{"formula": "Na2CdTiO4", "sg": "#82", "xc": "MS-PBEl", "electron effective mass [m_e]": 0.66}
{"formula": "Rb4OBr2", "sg": "#139", "xc": "HSE", "computed smallest direct gap [eV]": 1.737}
{"formula": "Sr2Mg2GaSn", "sg": "#26", "xc": "PET-OMat-S (machine-learned potential)", "volume [Å3/atom]": 29.0}
{"formula": "NbPtCu", "sg": "#187", "case": "(11-20) surface plane, film 6.5 angstroms in thickness", "xc": "DFT-LDA", "density of states N(E) averaged over approximately EF ± 0.2 eV [states/eV per atom]": 0.849}
{"formula": "Ca2Hf3O8", "sg": "#12", "case": "(110) surface plane, film 10.9 angstroms in thickness", "xc": "HSE", "computed smallest direct gap [eV]": 5.307}
{"formula": "tetragonal chromium monoboride", "case": "(100) surface plane, film 4.3 angstroms in thickness", "xc": "GGA-PBEsol", "work function Φ [eV]": 4.60, "measured": "CrB (Cmcm): work function = 3.03 eV (298 K)"}
{"formula": "ordered W0.4Mo0.6Se2", "sg": "#8", "case": "ultrathin sheet, layer number N = 1", "xc": "HSE06+D3(BJ)", "computed smallest direct gap [eV]": 1.931, "directionally averaged hole effective mass (harmonic mean) [m_e]": 0.471, "measured": "bulk W0.4Mo0.6Se2 (alloy, P63/mmc): smallest direct gap = 1.55 eV (single crystal, 300 K, A exciton transition energy, exciton binding not added, piezoreflectance)"}
{"formula": "Sr2MgSO6", "sg": "Fm-3m", "xc": "r²SCAN", "a-axis lattice constant [angstrom]": 7.529}
{"formula": "Rb2TeCl2Br4", "sg": "I4/m", "case": "(101) surface, 18.3 Å film", "xc": "HSE", "computed smallest direct gap [eV]": 3.062}
{"formula": "Mg3Ge2", "sg": "#96", "xc": "HSE", "remark": "doubtful: it includes the strain energy of another functional's geometry", "ΔHf [eV atom⁻¹]": -0.13}
{"formula": "Hf4AuGeN2", "sg": "P-6m2", "case": "(11-20) surface, 8.0 Å film", "xc": "r²SCAN", "work function Φ [eV]": 3.54}
{"formula": "WPd5Cu4", "sg": "#123", "case": "(110) surface plane, film 3.9 angstroms in thickness", "xc": "optB88-vdW", "remark": "doubtful: it includes the strain energy of another functional's geometry", "specific surface energy [J/m2]": 1.84}
{"formula": "Ti2VMo2", "sg": "#166", "case": "(0001) surface plane, film 4.5 angstroms in thickness", "xc": "HSEsol", "work function Φ [eV]": 3.52}
{"formula": "Hf2As", "sg": "P31m", "case": "Sb substituting for As (site 1 of 2), 1 in 9", "xc": "r2SCAN+rVV10", "density of states N(E) averaged over approximately EF ± 0.4 eV [states/eV per atom]": 0.656}
{"formula": "Cr2HfZrN4", "sg": "R3m", "xc": "GGA-PBEsol", "a-axis lattice constant [angstrom]": 3.111, "length of lattice vector c [angstrom]": 57.38}
{"formula": "NaBH4", "sg": "P42/nmc", "case": "Al substituting for B, 1 in 8", "xc": "r²SCAN", "computed max. energy gap near EF [eV]": 6.466, "computed energy of the lowest unoccupied state relative to the highest occupied state [eV]": 6.466}
{"formula": "SrCaBi6", "sg": "P4/mmm", "case": "neutral Bi-on-Ca antisite, 32-atom cell, from the pure elements", "xc": "HSE", "remark": "doubtful: it includes the strain energy of another functional's geometry", "defect formation enthalpy ΔHf [eV]": 3.01}
{"formula": "CoTeBr", "sg": "#59", "case": "ultrathin sheet, 2-layer stack", "xc": "HSE", "magnetic moment per atom [Bohr magnetons per atom]": 0.10}
{"formula": "Co3Si", "sg": "#140", "case": "(101) surface plane, film 6.0 angstroms in thickness", "xc": "GGA-PBEsol", "density of states N(E) averaged over approximately EF ± 0.2 eV [states/eV per atom]": 1.476, "near-EF spin polarization [%]": -55.99, "maximum local spin moment [μ_B]": 1.361}
{"formula": "1T-tantalum disulfide", "sg": "#164", "xc": "rVV10", "density of states N(E) averaged over approximately EF ± 0.4 eV [states/eV per atom]": 0.491}
{"formula": "La2Rh5B4", "sg": "#69", "xc": "GGA-PBEsol", "ΔHf [eV atom⁻¹]": -0.72}
{"formula": "γ′-TaCo3", "xc": "WC", "density of states N(E) averaged over approximately EF ± 0.4 eV [states/eV per atom]": 1.078}
{"formula": "Li2TlAsSe4", "sg": "#121", "xc": "MS-PBEl", "directionally averaged hole effective mass (harmonic mean) [m_e]": 0.498}
{"formula": "GaAl2N2P", "sg": "P3m1", "case": "(11-20) surface, 6.7 Å film", "xc": "r²SCAN", "⟨dNN⟩ [angstrom]": 1.925, "slab thickness d between the centres of the outermost atoms [angstrom]": 6.316, "shortest interatomic distance d_min [angstrom]": 1.812}